Simulation summary

RuLiNa$_{4}$O$_{4}$ (space group C2) / HSE06 / mean Li–neighbor distance (4 nearest neighbors) 2.153 angstrom / mean Na–neighbor distance (4 nearest neighbors) 2.300 angstrom
LiK$_{2}$BP$_{2}$ (space group C2/m) / PBEsol / mean Li–neighbor distance (4 nearest neighbors) 2.651 angstrom
AgLiSb$_{2}$O$_{4}$ (space group Pm) / PBEsol / mean Li–neighbor distance (4 nearest neighbors) 2.075 angstrom / mean Ag–neighbor distance (4 nearest neighbors) 2.415 angstrom
Li$_{2}$Na$_{3}$SbO$_{5}$ (space group Cm) / HSE06 / mean Li–neighbor distance (4 nearest neighbors) 2.108 angstrom / mean Na–neighbor distance (4 nearest neighbors) 2.253 angstrom